First-principles data

optB88-vdW//rev-vdW-DF2 run on the reaction CH3Cl* → CH3* + Cl* on Al/Sc-terminated Al3Sc(111) (remark: not checked against measurements) finished: reaction energy (each species adsorbed separately) = -1.74 eV
RPBE//rev-vdW-DF2 run on surface reaction Al(CH3CH(CH2)CH3)2F(ads) → Al(CH3CH(CH2)CH3)2(ads) + F(ads) on Al3Ta(110) with Al termination (remark: this method puts whole depositions too far uphill) finished: reaction energy (each species adsorbed separately) = 0.65 eV
r2SCAN+rVV10//rev-vdW-DF2 run on H* + SiCH3* → Si* + CH4* on Ni(111) (remark: not checked against measurements) finished: reaction energy (each species adsorbed separately) = 0.85 eV
rev-vdW-DF2//r2SCAN+rVV10 run on clean Co(0001) surface, reaction Mo(MeCp)(CO)2(NO) → C8H6MoNO3* + H* (by C-H scission; Mo(MeCp)(CO)2(NO) = dicarbonyl(methylcyclopentadienyl)(nitrosyl)molybdenum), 0.84 nm² cell (remark: not checked against measurements; other bonds change too) finished: reaction energy (from the separated reactants to the adsorbed products) = -2.29 eV
optB88-vdW//rev-vdW-DF2 run on the reaction SiF3N(CH3)2* → SiF2N(CH3)2* + F* on Si-terminated hexagonal MoSi2(10-11) (remark: not checked against measurements) finished: reaction energy (each species adsorbed separately) = -0.53 eV
ωB97M-V//r2SCAN+rVV10 with a CCSD(T) cluster correction run on chlorine-passivated Si0.5Ge0.5(100)-(2×1) surface with a single Cl on every dimer atom, reaction Cl* + SiHCl3 → H* + SiCl4, 1.22 nm² cell (remark: not checked against measurements; one random arrangement of the alloy) finished: reaction energy (from the separated reactants to the adsorbed products) = -0.62 eV, reaction energy (from the separated reactants to the separated products) = -0.24 eV, desorption energy of the gaseous product = 0.38 eV
HSE06-D3(BJ)//r2SCAN+rVV10 run on clean Si(001)-2×1, strained by −3.0% in its plane, reaction C (adatom) + Si (top layer) → C (top layer) + Si (adatom) (an adatom's exchange into the top layer), 2.22 nm² cell (remark: not checked against measurements) finished: reaction energy = -0.61 eV
optB88-vdW//r2SCAN+rVV10 run on clean C54-TiSi2(001) surface, reaction RuCpEt(CO)2 → Ru(C5H5)(CO)2* + Et* (RuCpEt(CO)2 = dicarbonyl(cyclopentadienyl)(ethyl)ruthenium), 1.57 nm² cell (remark: not checked against measurements; other bonds change too; the slab has a lower form) finished: reaction energy (from the separated reactants to the adsorbed products, with the surface annealed) = -3.12 eV
r2SCAN+rVV10//rev-vdW-DF2 run on CHC(CH)N* → CHCCH* + N* on Mo(111) (remark: not checked against measurements) finished: reaction energy (each species adsorbed separately) = -0.60 eV
r2SCAN+rVV10 run on Re(0001) with 3.8 F per nm² on its terrace, etch step *ReF3 + *F → ReF4(g) (the Re is an adatom, and takes F from the terrace), 1.05 nm² cell (remark: not checked against measurements) finished: reaction energy (to the adsorbed product in its lowest form found) = 0.20 eV
HSE06-D3(BJ)//r2SCAN+rVV10 run on (100)-oriented CoO with a clean surface, ligand transfer O* + SF4 → O-SF3* + F*, which hands F to a top Co atom (originally bonded to 5 O), 1.42 nm² cell (remark: not checked against measurements) finished: reaction energy (from the separated reactants to the product) = -0.87 eV, reaction energy (from the separated reactants to the product, at the best site found) = -1.18 eV
rev-vdW-DF2 run on Rh(CH2CHCH2)3* → Rh(CH2CHCH2)2(CH2CHCH)* + H* on Rh(211) (remark: this method puts whole depositions too far uphill) finished: reaction energy (each species adsorbed separately) = -0.57 eV
rev-vdW-DF2 run on elementary step CHCHCHCCH* + * → CHCCHCHC* + H* on NbSi2(10-12) with Si termination (remark: not checked against measurements) finished: reaction energy (each species adsorbed separately) = 0.07 eV
HSE06-D3(BJ)//r2SCAN+rVV10 run on AlN(0001), with NH2 on three in four of the top Al atoms and NH3 on the rest, reaction Ru(acac)2(CO)2 → Ru(acac)2(CO)* + CO (Ru(acac)2(CO)2 = bis(acetylacetonato)dicarbonylruthenium), 1.00 nm² cell (remark: not checked against measurements; the polar slab has an unscreened field) finished: reaction energy (from the separated reactants to the adsorbed products) = -0.01 eV, reaction energy (from the separated reactants to the separated products) = 0.22 eV, desorption energy of the gaseous product = 0.23 eV
r2SCAN+rVV10//rev-vdW-DF2 run on the reaction MoO(OH)* + H* → MoO* + H2O* on Si-terminated Mo3Si(110) (remark: this method puts whole depositions too far uphill) finished: reaction energy (each species adsorbed separately) = 0.79 eV
r2SCAN+rVV10//rev-vdW-DF2 run on the reaction Ti(N(CH3)2)2(NH)* + H* → Ti(N(CH3)2)(NH)* + HN(CH3)2* on N/Ti-terminated TiN(100) (remark: this method puts whole depositions too far uphill) finished: reaction energy (each species adsorbed separately) = 0.78 eV